Computed values

At the vdW-DF2 level, the neutral Ir vacancy in IrSn4 (C2/m) (30-atom cell) shows a density of states within about 0.4 eV of the Fermi level of 0.434 states/eV per atom. According to PBEsol, MnFe(11-20) surface (P-6m2) (6.1 Å film) (remark: doubtful) has a work function of 4.05 eV. According to r2SCAN, the (0001) surface of Y2Pt6P (R-3m) (11.3 Å film) has a density of states within about 0.2 eV of the Fermi level of 0.222 states/eV per atom. At the MACE-MPA-0 (machine-learned potential) level, Tl4ZrTe4 (C2/m) (remark: doubtful: it relaxed to a cell whose proportions differ from the given one's by over 8%) shows a shear modulus (Hill average) of 6.57 GPa, a Young's modulus (Hill average) of 16.77 GPa, a Poisson's ratio (Hill average) of 0.277, a longitudinal speed of sound in a polycrystal of 1.719 km/s, a transverse speed of sound in a polycrystal of 0.955 km/s and an elastic Debye temperature of 95.60 K. According to r2SCAN+rVV10, the neutral S vacancy (4-fold site) in Hf4AuS8 (I-4m2) (26-atom cell) has a density of states within about 0.4 eV of the Fermi level of 0.311 states/eV per atom. At the HSE06 level, cubic SnO2 (Pa-3) shows a median energy of the optical transitions of 10.29 eV. According to r2SCAN+D3(BJ), UTcC2(001) surface (Pnma) (16.4 Å film) has a surface energy of 3.13 J/m². At the vdW-DF-C09 level, Ir3Co(100) surface (Imm2) (6.7 Å film) shows a magnetic moment of 0.50 μB per atom.